Ge4SeS3, 2D sheet; DFT-LDA; electron affinity χ: 3.50 eV